Within r2SCAN+rVV10 with HSE06 band edges, the tetragonal ZnGeAs₂(100)/cubic ZnSe(100) heterojunction, fit 2 (remark: not checked against measurements) is found to have a valence band offset Ev(film) − Ev(substrate) of 1.33 eV and a conduction band offset Ec(film) − Ec(substrate) of 0.01 eV.

Ibam Ba2ZnSb2(110) on R-3m RbErO2(10-14) was studied in r2SCAN+rVV10 with HSE06 band edges (remark: 4f levels left out), where its valence band offset Ev(film) − Ev(substrate) equals 3.27 eV and its conduction band offset Ec(film) − Ec(substrate) equals -1.20 eV.